Calculations on Sr3Ag2Cd2P4 (P-3m1) with PET-OMat-S (machine-learned potential) (remark: without LO-TO splitting) yield a highest-frequency Γ mode without LO–TO splitting of 248 cm⁻¹.